| Crystal | Space group | Theory | G [GPa] | Young modulus [GPa] | Poisson's ratio (μ) | Crystallographic density D_x [g cm⁻³] | K [GPa] | Elastic anisotropy (universal index) |
|---|---|---|---|---|---|---|---|---|
| Y2Au3Zn4Ga | P-4m2, tetragonal | r2SCAN meta-GGA | 19.9 | 56.1 | 0.41 | 9.65 | 99.0 | 3.1 |